Within PBEsol+DMFT, NiIn2GeO6 (R3, no. 146) is found to have a maximum long-time d-shell magnetic moment in the paramagnetic phase of 1.884 Bohr magnetons and a largest instantaneous d-electron local moment of 1.916 Bohr magnetons. Within PBEsol+DMFT, the (100) surface of CaNi2O5 (Pmmn, no. 59) (film 5.4 angstroms in thickness) is found to have a maximum long-time d-shell magnetic moment in the paramagnetic phase of 1.074 Bohr magnetons and a largest instantaneous d-electron local moment of 1.395 Bohr magnetons. Within PBEsol+DMFT, the (001) surface of FePd5Cu6 (Immm, no. 71) (film 11.5 angstroms in thickness) is found to have a maximum long-time d-shell magnetic moment in the paramagnetic phase of 2.772 Bohr magnetons and a largest instantaneous d-electron local moment of 2.881 Bohr magnetons. Within PBEsol+DMFT, the (10-11) surface of Pt2NiSi4 (R-3m) (9.7 Å film) is found to have a maximum long-time d-shell magnetic moment in the paramagnetic phase of 0.045 Bohr magnetons, a largest instantaneous d-electron local moment of 0.971 Bohr magnetons and a m*/m_band of 1.036. RuFeAl2 (Fm-3m, no. 225) was studied in PBEsol+DMFT, where its maximum long-time d-shell magnetic moment in the paramagnetic phase equals 0.945 Bohr magnetons, its largest instantaneous d-electron local moment equals 1.862 Bohr magnetons and its m*/m_band equals 1.826. Co2AlGe2 (C2/m, no. 12) was studied in PBEsol+DMFT, where its maximum long-time d-shell magnetic moment in the paramagnetic phase equals 0.057 Bohr magnetons, its largest instantaneous d-electron local moment equals 1.318 Bohr magnetons and its m*/m_band equals 1.244. Within PBEsol+DMFT, N-site O in V3Ga2N (P4_132, no. 213) (1 out of 4) is found to have a maximum long-time d-shell magnetic moment in the paramagnetic phase of 0.280 Bohr magnetons and a largest instantaneous d-electron local moment of 1.867 Bohr magnetons. Within PBEsol+DMFT, a neutral Co antisite on the vanadium site in VCo2Ga3 (P4/mmm, no. 123) (24-atom supercell) is found to have a maximum long-time d-shell magnetic moment in the paramagnetic phase of 0.997 Bohr magnetons and a largest instantaneous d-electron local moment of 1.943 Bohr magnetons. Bi substituting for Mn in τ-MnAl (P4/mmm) (1 in 16) was studied in PBEsol+DMFT, where its maximum long-time d-shell magnetic moment in the paramagnetic phase equals 2.923 Bohr magnetons and its largest instantaneous d-electron local moment equals 3.221 Bohr magnetons. Within PBEsol+DMFT, Mg3Nb2O7F (Cm, no. 8) (pair in the middle configuration) is found to have a maximum long-time d-shell magnetic moment in the paramagnetic phase of 0.283 Bohr magnetons and a largest instantaneous d-electron local moment of 1.441 Bohr magnetons. A neutral Ba-site vacancy in Ba2CaFeO6 (Fm-3m, no. 225) (30-atom supercell) was studied in PBEsol+DMFT, where its maximum long-time d-shell magnetic moment in the paramagnetic phase equals 2.696 Bohr magnetons and its largest instantaneous d-electron local moment equals 2.994 Bohr magnetons. Within PBEsol+DMFT, Cl-site S (14-fold site) in YH6Cu3O6Cl3 (P-3m1, no. 164) (1 out of 6) (remark: not the ground state) is found to have a maximum long-time d-shell magnetic moment in the paramagnetic phase of 0.875 Bohr magnetons and a largest instantaneous d-electron local moment of 0.947 Bohr magnetons.